## a-HfO$_{2}$ (6.7 F/nm²), Mo atom (bonded to 6 C) of intact adsorbed Mo(CO)6, coverage 0.84 per nm²
r2SCAN+rVV10 results
remark: one small patch, and a learned potential made the glass; the surface is metastable, as it has a lower form
shortest bond length Mo-C: 2.00 Å
longest bond length Mo-C: 2.09 Å
height above the adsorbate-free surface's top heavy atom: 1.7 Å